Calculated properties

We ran r²SCAN+D3(BJ) on a (110) film of CdSe (about 9 Å thick, with Te for the outermost Se) and found that its electron affinity (EA) is 3.81 eV.
When a 2D sheet of Sb2Se2Te (space group R3m) (2-layer stack) is calculated with r²SCAN+D3(BJ) (remark: doubtful), the electron affinity (EA) is 5.00 eV.
We ran PW91 on the (11-20) surface of Li2HCl (space group R-3m) (8.3 Å film) and found that its electron affinity (EA) is 1.72 eV.
When a (100) slab of BiTaTe4 (bismuth tantalum telluride) (space group Pmn2_1) (slab thickness = 7.7 Å) is calculated with DFT (PBE), the electron affinity (EA) is 4.26 eV.